Computed values

the elementary step cyclo[C(C(CH)(CH2))CH(O)CHC(C)CHCH]* + O* -> cyclo[C(C(C)(CH2))CH(O)CHC(C)CHCH]* + OH* on the Ru(0001) surface was studied in rev-vdW-DF2 (remark: not checked against measurements), where its reaction energy for separately adsorbed reactants and products equals 0.47 eV.